According to PBEsol ΔSCF on r2SCAN+rVV10 geometries, a surface Si atom (bonded to O and 2 C, and to Si of the adsorbate; 1.4 Å below the adsorbate-free surface's top heavy atom) beside reacted SiF2 (turned into CH3F2Si (with CH3 from the slab, on Si)) on α-cristobalite SiO$_{2}$(101) with OSiMe3 and OH coverages of 2.4 and 2.4 nm⁻² (adsorbed at an areal density of 0.61/nm²) (remark: its lab check passed, but had no case like this; one of several forms of this termination; other products may be lower) has a Si 2p3/2 binding energy (referenced to the vacuum level of the adsorbate-free surface, calibrated to one measured line) of 105.74 eV and a ΔBE(Si 2p3/2) vs. the substrate peak of -1.84 eV.

According to r2SCAN ΔSCF on r2SCAN+rVV10 geometries, a surface Si atom (bonded to 2 Si, and to F and N of the adsorbate; 3.0 Å below the adsorbate-free surface's top heavy atom) beside reacted NF3 (split into N (on Si) and 3 × F (on Si)) on Si(100)-2×1 surface saturated with H–Si–Si–NH$_{2}$ dimers, all oriented the same way within a row (adsorbed at an areal density of 0.85/nm²) (remark: other products may be lower) has a Si 2p3/2 binding energy (referenced to the vacuum level of the adsorbate-free surface, calibrated to one measured line) of 105.01 eV, a ΔBE(Si 2p3/2) vs. the substrate peak of 1.77 eV, an initial-state part of BE(Si 2p3/2) − BE(substrate Si 2p3/2) of 1.15 eV and a Si 2p3/2 final-state shift vs. the substrate line of 0.62 eV.